Compound	System	Method	Remark	Result
Al3Sc(111) slab with one Ti atom substituted at the Sc site 0.2 Å below its Al/Sc-terminated surface	-	rev-vdW-DF2	-	Ti height above the topmost atoms of the clean surface -0.44 Å; off-site displacement of Ti 0.20 Å; minimum Ti–Al interatomic distance 2.69 Å; AIM atomic charge q_Ti 0.82 e; maximum host-atom displacement 0.07 Å
Ti in place of one Si atom 4.4 Å below the Si-terminated tetragonal WSi2(112) surface	-	rev-vdW-DF2	-	Ti height above the topmost atoms of the clean surface -4.04 Å; off-site displacement of Ti 0.37 Å; minimum Ti–W interatomic distance 2.53 Å; minimum Ti–Si interatomic distance 2.63 Å; AIM atomic charge q_Ti 1.14 e; maximum host-atom displacement 0.30 Å
Al-terminated Al3Ta(110) with one Ta atom 1.3 Å below the surface replaced by Ti	-	rev-vdW-DF2	-	Ti height above the topmost atoms of the clean surface -1.21 Å; off-site displacement of Ti 0.05 Å; minimum Ti–Al interatomic distance 2.70 Å; AIM atomic charge q_Ti 0.82 e; maximum host-atom displacement 0.04 Å
stepped Ru(10-15) with one Ru atom at a depth of 2.3 Å replaced by Ti	-	rev-vdW-DF2	-	Ti height above the topmost atoms of the clean surface -2.26 Å; off-site displacement of Ti 0.04 Å; minimum Ti–Ru interatomic distance 2.49 Å; AIM atomic charge q_Ti 1.29 e; maximum host-atom displacement 0.07 Å
NiSi(111) slab with one Ti atom substituted at the Ni site 0.5 Å below its Ni/Si-terminated surface	axes b < a < c, Ti relaxes off the site	rev-vdW-DF2	a host atom moved far off its site; metastable, as a structure with a displaced host atom lies lower	Ti height above the topmost atoms of the clean surface -0.47 Å; off-site displacement of Ti 1.44 Å; minimum Ti–Ni interatomic distance 2.44 Å; minimum Ti–Si interatomic distance 2.49 Å; AIM atomic charge q_Ti 1.18 e; maximum host-atom displacement 1.47 Å
Ti in place of one Si atom 0.5 Å below the Si/Ti-terminated C54-TiSi2(131) surface	axes a < b < c	rev-vdW-DF2	-	Ti height above the topmost atoms of the clean surface -0.43 Å; off-site displacement of Ti 0.30 Å; minimum Ti–Si interatomic distance 2.52 Å; distance from the Ti atom to its nearest Ti neighbor 2.69 Å; AIM atomic charge q_Ti 0.93 e; maximum host-atom displacement 0.25 Å
Ti in place of one Si atom 0.6 Å below the Si-terminated hexagonal MoSi2(10-11) surface	-	rev-vdW-DF2	-	Ti height above the topmost atoms of the clean surface -0.24 Å; off-site displacement of Ti 0.37 Å; minimum Ti–Si interatomic distance 2.65 Å; minimum Ti–Mo interatomic distance 2.75 Å; AIM atomic charge q_Ti 1.08 e; maximum host-atom displacement 0.09 Å
CoSi(100) slab with one Ti atom substituted at the Si site 3.0 Å below its Co/Si-terminated surface	-	rev-vdW-DF2	-	Ti height above the topmost atoms of the clean surface -2.95 Å; off-site displacement of Ti 0.03 Å; minimum Ti–Co interatomic distance 2.40 Å; minimum Ti–Si interatomic distance 2.69 Å; AIM atomic charge q_Ti 1.23 e; maximum host-atom displacement 0.14 Å
Si-terminated Mo3Si(110) with one Mo atom 4.1 Å below the surface replaced by Ti	-	rev-vdW-DF2	-	Ti height above the topmost atoms of the clean surface -4.09 Å; off-site displacement of Ti 0.02 Å; minimum Ti–Mo interatomic distance 2.41 Å; minimum Ti–Si interatomic distance 2.72 Å; AIM atomic charge q_Ti 1.06 e; maximum host-atom displacement 0.04 Å
Ti in place of one Rh atom 4.0 Å below the Rh(110) surface	-	rev-vdW-DF2	-	Ti height above the topmost atoms of the clean surface -3.90 Å; off-site displacement of Ti 0.05 Å; minimum Ti–Rh interatomic distance 2.66 Å; AIM atomic charge q_Ti 1.40 e; maximum host-atom displacement 0.06 Å